Calculated properties

1. Cl-covered Si(001)-2×1, reaction GeH2(g) + Cl* → GeH2Cl* (insertion in a surface bond) at a surface Si atom, 2.36 nm² cell: r2SCAN+rVV10 length of the new Ge-Si bond in the product 2.38 Å, length of the new Ge-Cl bond in the product 2.18 Å